First-principles data

We ran HSE06 on a (101)-oriented Fe4Zn3 surface (I4/mmm, #139) (8.6 Å thin film) (remark: doubtful: it includes the strain energy of another functional's geometry) and found that its surface energy is 1.54 J/m².
When a (110)-oriented AgCuSn surface (F-43m, #216) (4.3 Å thin film) is calculated with r²SCAN, the surface energy is 0.90 J/m².
We ran r²SCAN on a (100)-oriented ordered Ga0.4Al0.6P surface (C2, #5) (8.6 Å thin film) and found that its surface energy is 1.66 J/m².
When a (11-20)-oriented ZnInAsSe surface (R3m, #160) (8.3 Å thin film) is calculated with LDA (remark: doubtful: it includes the strain energy of another functional's geometry), the surface energy is 0.58 J/m².
When the (11-20) surface plane of LiSbO3 (lithium antimonate) (R-3c, #167) (10.4 Å thin film) is calculated with revTPSS (remark: doubtful: it includes the strain energy of another functional's geometry), the surface energy is 1.53 J/m².
When a (11-20)-oriented Pb2SnSSe2 surface (P-3m1, #164) (8.5 Å thin film) is calculated with r²SCAN, the surface energy is 0.24 J/m².
We ran BEEF-vdW on a (10-10)-oriented ZrCuAl surface (P-62m, #189) (22.7 Å thin film) (remark: doubtful: it includes the strain energy of another functional's geometry) and found that its surface energy is 2.06 J/m².
When a (10-10)-oriented NbAu2 surface (P6/mmm, #191) (12.0 Å thin film) is calculated with PBEsol, the surface energy is 2.23 J/m².
When the (110) surface of Ti2VSn (P4/mmm) (11.7 Å film) is calculated with mBEEF (remark: doubtful: it includes the strain energy of another functional's geometry), the surface energy is 1.70 J/m².
When the (110) surface of Y4RuNi3 (P4/mmm) (9.5 Å film) is calculated with r²SCAN+rVV10 (remark: doubtful: it includes the strain energy of another functional's geometry), the surface energy is 1.54 J/m².
We ran LDA on a (11-20)-oriented InCrO2 surface (R-3m, #166) (9.0 Å thin film) (remark: doubtful: it includes the strain energy of another functional's geometry) and found that its surface energy is 1.69 J/m².
When a (100)-oriented Mo5Ag surface (C2/m, #12) (7.7 Å thin film) is calculated with EAM (force field), the surface energy is 2.25 J/m².
We ran rev-vdW-DF2 on the (10-10) surface of Zr3Rh2PdAl3 (P-62m) (12.3 Å film) (remark: doubtful: it includes the strain energy of another functional's geometry) and found that its surface energy is 2.24 J/m².
We ran PBEsol+U on the (010) surface of KMnF4 (P21/c) (11.5 Å film) (remark: doubtful: it includes the strain energy of another functional's geometry) and found that its surface energy is 0.38 J/m².
When a (111)-oriented Na2PdH6 surface (Fm-3m, #225) (8.3 Å thin film) is calculated with r²SCAN, the surface energy is 0.21 J/m².
We ran r²SCAN+rVV10+SOC on a (10-11)-oriented RhPt4 surface (R-3m, #166) (9.5 Å thin film) (remark: doubtful: it includes the strain energy of another functional's geometry) and found that its surface energy is 2.50 J/m².
We ran HSE06 on the (010) surface of VMo2 (Cmcm) (13.0 Å film) (remark: doubtful: it includes the strain energy of another functional's geometry) and found that its surface energy is 3.31 J/m².
We ran TM on a (100)-oriented Ag4Cu3 surface (C2/m, #12) (9.4 Å thin film) (remark: doubtful: it includes the strain energy of another functional's geometry) and found that its surface energy is 1.50 J/m².
When the (010) surface of Cd3HgSeTe3 (Cm) (9.1 Å film) is calculated with r²SCAN, the surface energy is 0.23 J/m².
When the (110) surface plane of YCrO4 (yttrium chromate(V)) (I4_1/amd, #141) (10.0 Å thin film) is calculated with PET-OMat-S (machine-learned potential), the surface energy is 0.63 J/m².
We ran vdW-DF3-opt1 on a (10-10)-oriented ScTiIr surface (P-62m, #189) (3.8 Å thin film) (remark: doubtful: it includes the strain energy of another functional's geometry) and found that its surface energy is 2.14 J/m².
We ran r²SCAN+SOC on a (110)-oriented Ta8Sn surface (I4/mmm, #139) (13.9 Å thin film) and found that its surface energy is 3.02 J/m².
When a (110)-oriented Y2HfP3 surface (I4/mmm, #139) (13.6 Å thin film) is calculated with HSE06 (remark: doubtful: it includes the strain energy of another functional's geometry), the surface energy is 0.72 J/m².
When a (100)-oriented YB surface (Cmcm, #63) (8.8 Å thin film) is calculated with HISS (remark: doubtful: it includes the strain energy of another functional's geometry), the surface energy is 1.77 J/m².